Computed values

Formula; Space group; System; Functional; Remark; A_iso(⁴⁷Ti) [MHz]; ⁴⁷Ti anisotropic hyperfine coupling b (A∥ = a + 2b) [MHz]; Quadrupole coupling constant eQV_zz/h for titanium-47 [MHz]; EFG asymmetry parameter η; Atomic spin population (Voronoi partitioning) [electrons]; d-projected spin magnetization within the atom's PAW sphere [electrons]
tetragonal TiSrO3; #140; oxygen–titanium divacancy, charge -1, spin 1/2, on the O site with 4 Sr and 2 Ti at a mean 2.49 Å, about C1 symmetry, nucleus: Ti with 6 O at 1.85 to 2.08 Å, 3.94 Å from the atom with the most spin; HSE06; "this charge is never the stable one; some of the distortion may be the host's own"; 0.72; -0.13; 6.74; 0.71; -0.004; -0.005